Calculated properties

According to HISS, Ti₃FeRh₂ intermetallic (space group P4/mmm) has a density of states N(E) averaged over approximately EF ± 0.2 eV of 0.353 states/eV per atom.

At the HSEsol level, Y₅Ag intermetallic (space group P4/mmm) shows a density of states N(E) averaged over approximately EF ± 0.2 eV of 1.279 states/eV per atom.

According to HSE06, a (110) thin film of TiPt₂Al intermetallic (thickness ≈ 8 Å, Ga substituted for the outermost Al) has a density of states N(E) averaged over approximately EF ± 0.2 eV of 0.428 states/eV per atom, a DOS spin polarization near EF of 1.47 % and a largest on-site spin moment of 1.111 μB.

At the PBEsol level, a (010) slab of Sc₂CuGe₂ (scandium copper germanide) (space group C2/m) (8.1-Å-thick slab) shows a density of states N(E) averaged over approximately EF ± 0.2 eV of 0.790 states/eV per atom.